Computed values

Compound	System	Functional	Remark	Adsorbate binding energy Eb (more negative = stronger binding) [eV]
2,2,6,6-tetramethyl-3,5-heptanedione (enol) adsorbed on amorphous SiO2 with 4.1 F per nm²	coverage 0.69 per nm², intact	RPBE-D3//r2SCAN+rVV10	not checked against measurements; one small patch, and a learned potential made the glass; the surface is metastable, as it has a lower form	-0.76